Calculated properties

TaSTe, 2D form, in-plane strain: +2%, biaxial by SevenNet-0 (machine-learned potential) => lowest zone-centre optic mode frequency (negative when imaginary) 76.34 cm⁻¹
PbLi$_2$O$_2$ in C2/c by SevenNet-l3i5 (machine-learned potential) (remark: doubtful: it relaxed to a cell whose proportions differ from the given one's by over 8%) => lowest zone-centre optic mode frequency (negative when imaginary) -135.7 cm⁻¹
iron monoantimonide in P6$_3$/mmc by MACE-MPA-0 (machine-learned potential) => lowest zone-centre optic mode frequency (negative when imaginary) 103.1 cm⁻¹
PtCo$_2$Fe$_2$ in R3m by EAM (force field) => lowest zone-centre optic mode frequency (negative when imaginary) 51.88 cm⁻¹